At the r2SCAN level, an O vacancy with added H near the interface of monoclinic HfO2(001) on amorphous SiO2 (5.9 Å into the monoclinic HfO2 from interface 1) (remark: one site in one model; includes a wider rearrangement of the stack; its depth differs with its charge; the same calculation in HSE06 missed its lab check) shows a height of the +1/-1 charge-state transition level above the valence band maximum of monoclinic HfO$_2$ of 4.39 eV.